r2SCAN meta-GGA gives an O atom (bonded to 1 In and 2 Ga; to 2 In, 1 Ga and 1 Zn without the defect; 2.85 Å from the defect) at an O vacancy holding two H (charge +2; as one H on metal and a hydroxyl; the missing O was bonded to 2 In and 2 Zn; nearest metals Zn at 1.9 Å, Zn at 2.0 Å, In at 2.3 Å, In at 2.7 Å and Ga at 3.5 Å) in amorphous InGaZnO4 with a low mass density of 5.24 g cm⁻³ (remark: not checked against measurements; a learned potential made the glass; without the cell's charged background, about 0.2 eV higher per unit of positive charge; with the core hole its sign may differ) an O 1s binding energy shift without final-state effects, relative to the O average in the defect-free film of 0.41 eV and a defect-induced initial-state shift in the O 1s binding energy of the same atom of 0.91 eV.